DFT results

- PtNi3Ge4 (Pm, No. 6), -0.5% biaxial strain in the (100) plane: PBE unit cell dimension a 5.495 Å, b 3.547 Å, length of lattice vector c 5.946 Å, mass per unit volume 9.481 g cm⁻³, mean NN distance 2.392 Å, d_min(Pt–first shell) 2.455 Å
- Cd4PTe2Br (Pmm2, No. 25): PBE unit cell dimension a 4.557 Å, b 9.356 Å, length of lattice vector c 6.391 Å, mass per unit volume 4.971 g cm⁻³, mean NN distance 2.657 Å, d_min(Te–first shell) 2.779 Å
- Sr4TiCr6O16 (I-43m, No. 217): PBE+U unit cell dimension a 10.07 Å
- NbSnS2Se2 (P-6m2, No. 187), at 6 GPa: PBE+D3(BJ) unit cell dimension a 3.429 Å, length of lattice vector c 11.39 Å, mass per unit volume 6.208 g cm⁻³, mean NN distance 2.570 Å